{"compound": "trechmannite (AgAsS2)", "method": "r2SCAN+rVV10", "total magnetic moment per atom [μB/atom]": 0.00}
{"compound": "cubic Ba4Zn4Sn19", "space_group": "#217", "method": "r2SCAN+rVV10", "total magnetic moment per atom [μB/atom]": 0.00}
{"compound": "rhombohedral CdGe2I6", "space_group": "#148", "method": "r2SCAN+rVV10", "total magnetic moment per atom [μB/atom]": 0.00}
{"compound": "zircon-type LaVO4", "method": "r2SCAN meta-GGA", "total magnetic moment per atom [μB/atom]": 0.00}
{"compound": "tetragonal Zn2SiO4", "space_group": "#121", "method": "r2SCAN meta-GGA", "total magnetic moment per atom [μB/atom]": 0.00}
{"compound": "tetragonal KBa11Ru4H24O3F", "space_group": "#83", "method": "r2SCAN meta-GGA", "total magnetic moment per atom [μB/atom]": 0.00}
{"compound": "tetragonal VO(SO4)", "space_group": "#75", "method": "r2SCAN+U", "total magnetic moment per atom [μB/atom]": 0.14}
{"compound": "cubic ThPdSn", "space_group": "#216", "method": "r2SCAN meta-GGA", "total magnetic moment per atom [μB/atom]": 0.00}